Calculated properties

InBiO4 [P2/c], Ga substituting for In, 1 in 4; hybrid DFT (HSE06); calculated widest gap near the Fermi level: 1.609 eV; calculated gap between filled and empty levels: 1.041 eV